{"formula": "single gas-phase pair of neutral V and Zr atoms", "case": "state: lowest found, energy reference: free atoms", "xc": "scalar-relativistic r2SCAN", "remark": "not checked against measurements; r2SCAN's free V atom has a configuration that isn't the lowest in CCSD(T); r2SCAN's free Zr atom has a configuration that isn't the lowest in CCSD(T)", "interaction energy (1.5 Å apart) [eV]": 5.480, "interaction energy (1.6 Å apart) [eV]": 1.570, "interaction energy (1.8 Å apart) [eV]": -1.591, "interaction energy (2 Å apart) [eV]": -2.143}